DFT results

Task: estimate the DFT-r2SCAN result for AlIr3Ti2 (C2/m).
Answer: shear elastic modulus 109 GPa and Young's modulus 285 GPa

Q: What does r²SCAN+U give for CuMg11Ni12O24 (C2/m)?
A: The shear elastic modulus is 100 GPa and the Young's modulus is 255 GPa.

Q: What does r²SCAN+U give for Co3La4O12W (P21/c)?
A: The shear elastic modulus is 59 GPa and the Young's modulus is 155 GPa.

Task: estimate the DFT-r2SCAN result for ordered Ba1.5Ca0.5Be2CN4 (P4/nbm).
Answer: shear elastic modulus 47 GPa and Young's modulus 120 GPa

Task: estimate the DFT-r2SCAN result for Ge4SiTeY6 (P21/m).
Answer: shear elastic modulus 50 GPa and Young's modulus 123 GPa

Q: What does DFT-r2SCAN give for FeTi2Zn2 (I4/mmm)?
A: The shear elastic modulus is 57 GPa and the Young's modulus is 148 GPa.

Task: estimate the DFT-r2SCAN result for Cu4NiZn (Pmma).
Answer: shear elastic modulus 62 GPa and Young's modulus 166 GPa

Task: estimate the r²SCAN+rVV10 result for Ga2NaPt (Pnma).
Answer: shear elastic modulus 34 GPa and Young's modulus 91 GPa

Q: What does DFT-r2SCAN give for AlGeLi3O5 (Pna21)?
A: The shear elastic modulus is 52 GPa and the Young's modulus is 129 GPa.

Q: What does DFT-r2SCAN give for W3ZnZr (P4mm)?
A: The shear elastic modulus is 93 GPa and the Young's modulus is 240 GPa.

Q: What does DFT-r2SCAN give for calcium chromate(VI) (I41/amd)?
A: The shear elastic modulus is 31 GPa and the Young's modulus is 83 GPa.

Task: estimate the DFT-r2SCAN result for dinickel boride (Fddd).
Answer: shear elastic modulus 107 GPa and Young's modulus 285 GPa

Task: estimate the DFT (LDA) result for Be3Pd2Rh2 (I4mm).
Answer: shear elastic modulus 105 GPa and Young's modulus 273 GPa

Q: What does r²SCAN+rVV10 give for ordered Sr0.5Ca0.5Se0.5S0.5 (R3m)?
A: The shear elastic modulus is 36 GPa and the Young's modulus is 89 GPa.

Q: What does DFT-r2SCAN give for Y7Ga16Bi (P6/mmm)?
A: The shear elastic modulus is 53 GPa and the Young's modulus is 129 GPa.

Task: estimate the DFT-r2SCAN result for zinc silicon nitride (Pca21).
Answer: shear elastic modulus 128 GPa and Young's modulus 321 GPa

Q: What does r²SCAN+D4 give for GeBi4Br2 (R-3m)?
A: The shear elastic modulus is 16 GPa and the Young's modulus is 40 GPa.

Q: What does r²SCAN+rVV10 give for Pt14Te25 (P3)?
A: The shear elastic modulus is 37 GPa and the Young's modulus is 95 GPa.

Q: What does r²SCAN+rVV10 give for Ti2Te3 (R-3)?
A: The shear elastic modulus is 41 GPa and the Young's modulus is 96 GPa.

Q: What does r²SCAN+rVV10 give for AgInMg2S4 (I-42m)?
A: The shear elastic modulus is 17 GPa and the Young's modulus is 46 GPa.

Q: What does DFT-r2SCAN give for LiHF2 (R-3m)?
A: The shear elastic modulus is 19 GPa and the Young's modulus is 50 GPa.

Task: estimate the DFT-r2SCAN result for MoOs3Al2 (P-3m1).
Answer: shear elastic modulus 145 GPa and Young's modulus 373 GPa

Q: What does DFT-r2SCAN give for Pt9Sn2Ta (P-3m1)?
A: The shear elastic modulus is 74 GPa and the Young's modulus is 201 GPa.

Task: estimate the DFT-r2SCAN result for GaInO6Te (P321).
Answer: shear elastic modulus 82 GPa and Young's modulus 214 GPa

Q: What does DFT-r2SCAN give for SrTh2Zr6N9 (C2/m)?
A: The shear elastic modulus is 138 GPa and the Young's modulus is 342 GPa.

Task: estimate the DFT-r2SCAN result for Ta2FeOsAl2 (Cmcm).
Answer: shear elastic modulus 119 GPa and Young's modulus 301 GPa

Task: estimate the DFT (LDA) result for Au3LaPt2 (Imm2).
Answer: shear elastic modulus 59 GPa and Young's modulus 158 GPa

Q: What does DFT-r2SCAN give for Ba7KNb4O24Sc4 (P-43m)?
A: The shear elastic modulus is 95 GPa and the Young's modulus is 238 GPa.

Task: estimate the DFT-r2SCAN result for Hf5Hg3Re3 (I4mm).
Answer: shear elastic modulus 63 GPa and Young's modulus 165 GPa

Q: What does r²SCAN+rVV10 give for chalcopyrite AgAlS2 (I-42d)?
A: The shear elastic modulus is 19 GPa and the Young's modulus is 52 GPa.

Q: What does DFT-r2SCAN give for dipotassium tetrafluoroberyllate (Pnma)?
A: The shear elastic modulus is 19 GPa and the Young's modulus is 48 GPa.

Q: What does DFT-r2SCAN give for PPt8Te7 (Cm)?
A: The shear elastic modulus is 22 GPa and the Young's modulus is 57 GPa.